Simulation summary

crystal, symmetry, theory, ΔE_f [eV atom⁻¹]
Sr3AlN3, P6_3/m, GGA-PBE, -0.8